{"compound": "MnCdC2O6", "space_group": "R-3", "system": "on the lattice of MnFeC2O6", "method": "optB88-vdW+U", "net spin moment [μ_B/atom]": 0.5}